First-principles data

DFT (PBEsol) gives monoclinic gallium aluminum sulfide GaAlS3 in No. 8 an a of 15.35 Å, a b-axis lattice constant of 3.618 Å, a c lattice constant of 6.989 Å, a ρ_calc of 3.382 g/cc, a mean nearest-neighbour distance of 2.303 Å and a conventional-cell β of 102.6 degrees.

DFT (PBEsol) predicts that Ga substituting for Si (next to 3 C and 1 Ge) in Si3CGe2 in P3m1 (under +2.25% of biaxial strain in the (0001) plane (on the ordered crystal's own axes), 16.7% Ga) has an a of 3.724 Å, a c lattice constant of 9.205 Å, an average nearest-neighbor distance at the 4-coordinate dopant site of 2.287 Å and a ΔV/V (per-atom volumes) of 1.897 %.

DFT (PBEsol) predicts that the (110) face of rock-salt CsF in No. 225 (slab thickness = 12.6 Å) has a surface energy σ of 0.3 J/m².

DFT (PBEsol) predicts that the (010) surface of MgZnO2 in Pmmn (8.5 Å film) has an E_vac − E_VBM of 5.2 eV.

HSE06@PBE predicts that tetragonal MgZnSnSiN4 in No. 82 has a calculated band gap E_g of 2.9 eV.

DFT (PBEsol) predicts that Si substituting for Al (site 2 of 5) in Co2NiCu2Al5 in P4mm (20% Si) has an a of 2.880 Å, a c lattice constant of 14.33 Å, an average nearest-neighbor distance at the 14-coordinate dopant site of 2.632 Å and a ΔV/V (per-atom volumes) of -0.960 %.

DFT (PBE) gives rhombohedral Na3SbSeS3 in No. 160 a directional harmonic mean hole mass ⟨1/m_h*⟩⁻¹ of 0.970 m_e, a frequency of the highest optical mode at Γ in the computed cell of 360.8 cm^-1 and an E_mix (ref. Na3SbS4 and Na3SbSe4, both I-43m) of -0.544 meV per atom.

PBE+D3(BJ) predicts that vanadium incorporated on the titanium sublattice (site 1 of 2) in trigonal lithium titanium sulfide LiTi3S6 in No. 164 (substitution level 1/12) has a ΔE_sub of 1.5 eV.

DFT (PBE) predicts that rhombohedral In2PAs in No. 160 has an a of 4.291 Å and a c lattice constant of 21.09 Å.

DFT (r2SCAN) predicts that the (0001) face of rhombohedral Nb2WMo2 intermetallic in No. 166 (slab thickness = 9.2 Å) (remark: doubtful: it includes the strain energy of another functional's geometry) has a surface energy σ of 3.5 J/m².

DFT (PBE) predicts that the (11-20) face of rhombohedral CoPd intermetallic in No. 166 (slab thickness = 8.0 Å) has a mean nearest-neighbour distance of 2.511 Å, a separation of the film's two opposite outermost atomic planes of 6.851 Å and a minimum nearest-neighbour distance of 2.389 Å.

DFT (PBE) gives the (001) surface of tetragonal WSi2 in I4/mmm (11.8 Å film) a mean nearest-neighbour distance of 2.574 Å, a separation of the film's two opposite outermost atomic planes of 10.35 Å and a minimum nearest-neighbour distance of 2.546 Å.

DFT (PBEsol) predicts that tetragonal lanthanum rhodium silicide LaRhSi3 in No. 107 (remark: doubtful: the average over energy may be far from the value at the Fermi level itself, and can even change the other way) has a density of states within about 0.4 eV of the Fermi energy of 0.335 states/eV per atom.

revPBE predicts that TiVSi4 in Amm2 has a volume of 14 Å3/atom.

DFT (PBEsol) predicts that a neutral vacant selenium site (site 2 of 3) in a sheet of Ge4SSe3 (simulation box of 32 atoms) has a thickness t measured between outermost atomic centres of 2.682 Å, a mean outward relaxation of the nearest neighbours around the defect of -0.222 Å and a largest displacement magnitude among host-lattice atoms of 0.580 Å.

DFT (PBEsol) predicts that a neutral vacant germanium site (site 2 of 5) in orthorhombic Ge7Si in No. 38 (32-atom host supercell, Ge-rich regime) (remark: doubtful) has a ΔE_f of 2.3 eV.

DFT (PBEsol) predicts that tin incorporated on the aluminum sublattice (4-fold site) in sillimanite (Al2SiO5) (substitution level 1/8) has a total spin magnetic moment of the cell of 1 μB and a maximum site-projected spin moment of 0.304 μB.

DFT (PBEsol) predicts that a neutral vacant palladium site (4-fold site) in trigonal Pd6Si2Ge in No. 143 (simulation box of 27 atoms) has a mean outward relaxation of the nearest neighbours around the defect of -0.080 Å and a largest displacement magnitude among host-lattice atoms of 0.233 Å.

MS2 gives GeSiO4 in Cmmm a calculated band gap E_g of 3.5 eV.

optB86b-vdW predicts that the (110) surface of WGeSi in I4mm (11.6 Å film) has a work function of 4.5 eV.

DFT (PBEsol) gives the (11-20) face of trigonal Pb3SSeTe in No. 156 (slab thickness = 8.7 Å) an EA of 3.7 eV.

DFT (r2SCAN) predicts that the (11-20) face of trigonal In2GaPAs2 in No. 156 (slab thickness = 8.4 Å) has a calculated band gap E_g of 1.4 eV.

r2SCAN+D3(BJ) predicts that I substituting for Se (site 2 of 2) in Hf2SSe2Te in P3m1 (5.56% I) has an a of 3.768 Å, a c lattice constant of 12.68 Å, an average nearest-neighbor distance at the 3-coordinate dopant site of 2.947 Å and a ΔV/V (per-atom volumes) of 0.686 %.

DFT (r2SCAN) gives zinc incorporated on the aluminum sublattice in rhombohedral scandium aluminum oxide ScAlO3 in No. 155 (substitution level 1/8) a ΔE_sub of 6.1 eV.

PBE+D3(BJ) predicts that a neutral tellurium-on-selenium antisite defect (site 2 of 2) in trigonal In3GaTe2Se2 in No. 156 (simulation box of 32 atoms) has a mean outward relaxation of the nearest neighbours around the defect of 0.073 Å and a largest displacement magnitude among host-lattice atoms of 0.076 Å.

DFT (PBE) gives monoclinic MoGeSi in No. 11 a density of states within about 0.4 eV of the Fermi energy of 0.132 states/eV per atom.

DFT (PBE) predicts that gallium incorporated on the germanium sublattice in cubic CoGe (substitution level 1/16) (remark: doubtful: it includes the strain energy of another functional's geometry) has a ΔE_sub of -0.2 eV.

WC gives CuCo2S4 in Fd-3m a density of states within about 0.4 eV of the Fermi energy of 0.488 states/eV per atom.

DFT (LDA) gives the (101) face of tetragonal ZrO2 (slab thickness = 8.8 Å) (remark: doubtful: it includes the strain energy of another functional's geometry) a surface energy σ of 1.5 J/m². Experimentally, ZrO2 (tetragonal, P42/nmc) has a mean surface energy of 0.9 J/m² (nanostructure, surface enthalpy, nanocrystalline samples, area from XRD crystallite size, oxide melt solution calorimetry).

CHGNet 0.3.0 (machine-learned potential) predicts that the (100) face of MnP-type CrAs (slab thickness = 5.6 Å) (remark: doubtful: the cells may differ in a second way, such as a distortion that only some of them made, so their differences needn't come from the stated change) has a surface energy σ of 0.8 J/m².

DFT (r2SCAN) predicts that ZnCd3O4 in Pm-3m has a volume of 12 Å3/atom.

DFT (r2SCAN) predicts that the (001) surface of Nb in Im-3m (6.6 Å film) (remark: doubtful: it includes the strain energy of another functional's geometry) has a surface energy σ of 2.7 J/m². As measured, Nb (Im-3m) has a mean surface energy of 2.1 J/m² (high temperature, printed temperature unit doubtful).